First-principles data

GaAlSb2O8 (space group No. 3), -0.5% biaxial strain in the (001) plane; r²SCAN; longest distance from O to its first shell of neighbours: 2.058 Å; strain normal to the (001) plane: 0.350 %
TiSrSi2O7 (space group No. 63), +1.5% uniaxial strain along [001]; r²SCAN; longest distance from O to its first shell of neighbours: 1.664 Å; mean transverse strain: -0.348 %